First-principles data

HfS4Sn (P3m1), (0001) in-plane biaxial strain of -0.75% by PBEsol on HSE06 bands + spin-orbit coupling (remark: doubtful) → hole mobility perpendicular to the strained plane at 300 K 1.303 cm2/V·s